Calculated properties

Within r2SCAN+SOC, orthorhombic yttrium tungstate [No. 60] is found to have an energy separation of the spin-split valence bands of 0.00 meV, a valence-band linear Rashba/Dresselhaus spin-splitting coefficient of 0.00 eV Å, a spin splitting of the conduction band of 0.00 meV and a conduction-band spin-splitting coefficient α of 0.00 eV Å.